Gd substituting for Hf at the 180° domain wall on (010) in ferroelectric orthorhombic (Pca2_1) HfO2, opposite tetragonal-mode signs in the two domains, no polar-layer offset (locally Pbca), q = -1, defect at nonpolar parent coordinates (0, 0, 0), 53 Å² of DW per defect; r2SCAN+rVV10; shortest bond length of Gd at its most favorable position at the domain wall: 2.18 Å; Bader charge on Gd at the lowest-energy domain-wall site: 2.20 e; d_min(Gd) in the preferred domain: 2.17 Å; AIM charge of Gd (Bader partitioning) in the domain of lowest energy: 2.20 e